Calculated properties

Crystal, Space group, Case, Method, Remark, Ca 2p core-level shift relative to the perfect crystal [eV], Initial-state contribution to the Ca 2p core-level shift relative to the perfect crystal [eV], Final-state term of the Ca 2p CLS (referenced to the defect-free bulk) [eV]
CaF2, "Fm-3m, #225", "fluorine self-interstitial, charge -1, atom: Ca with 9 F at 2.34 to 2.59 Å, 2.6 Å from the defect", r2SCAN ΔSCF, "such values missed their lab check, which had only other elements", -0.44, -0.39, -0.05